Simulation summary

MACE-MPA-0 (machine-learned potential) run on Zr3WCoRuSi3 (space group Pm) finished: arithmetic mean of the Voigt and Reuss shear moduli = 88.33 GPa, Young's modulus (Voigt–Reuss–Hill average) = 228.9 GPa, highest phonon frequency at q = 0 for the cell used in the calculation = 370.0 1/cm, formation energy referenced to the Amm2 phases of Zr3WRu2Si3 and Zr3WCo2Si3 = -0.858 meV per atom
PBE+D3(BJ) run on In3TeSeS (space group Cm), nanosheet, layer number N = 1 finished: formation energy per atom = -0.36 eV per atom